compound & space group & theory & remark & electron band mass [mₑ] \\
\hline
monoclinic SrCa$_{5}$Se$_{6}$ & C2/m & r2SCAN & doubtful & 0.40 \\
tetragonal Zn$_{5}$SSe$_{4}$ & I$\bar{4}$ & AK13 & - & 0.22 \\